Calculated properties

[harmonic transition-state theory on RPBE//rev-vdW-DF2] reaction Mo(PhEt)2* → Mo(PhEt)* + PhEt* on Mo(110) precovered with 9.1 H per nm², 1.75 nm² cell, PhEt: ethylbenzene (remark: the path may rise further; only an estimate, as no saddle converged; may be too fast, as any rise to the separated fragments isn't counted; the reactant is unbound in this method, so this means little): log10 of the forward rate coefficient in s⁻¹ at 200 °C = -0.2
[r²SCAN+rVV10 + harmonic transition-state theory on rescaled r²SCAN geometries and vibrations] RuTi in Pm-3m, N migration by the interstitial mechanism, under 1 bar of N2, as if the solution stayed dilute and no compound formed (remark: not checked against measurements): log10 permeability in atoms/(m·s) at 400 °C = 5.1, log10 permeability in atoms/(m·s) at 800 °C = 10.0
[LAK on r²SCAN geometries] SiGe (F-43m) with Pb on 1.56% of the Si sites (3.7×10²⁰ cm⁻³), ordered alloy, periodic array of neutral dopants, at the undoped r2SCAN lattice, no spin-orbit coupling (remark: not checked against measurements): v_doped/v_undoped (conduction band velocity, supercell folding corrected, at the filling level for one electron per dopant) = 1, fraction of spectral weight remaining in the unfolded conduction band at the one-electron-per-dopant filling level = 97 %, lead admixture in the conduction band at the level reached if each dopant gave one electron = 1.0 %, contribution of the replaced host atom to the conduction band before doping, at the Fermi level for one electron per dopant = 0.7 %
[HSE06] germanium (Ge), Mn interstitial defect, at the measured lattice, charge +1, spin 2, about C3v symmetry, nucleus: Ge with 4 Ge at 2.45 to 2.53 Å and 1 Mn at 2.46 Å, 2.46 Å from the atom with the most spin (remark: the isotropic part lacks core polarization): ⁷³Ge A-tensor principal component with the smallest absolute value = 8.06 MHz, ⁷³Ge hyperfine principal value A2 (ordered by magnitude) = 8.06 MHz, principal component of A(⁷³Ge) with the largest absolute value = 10.8 MHz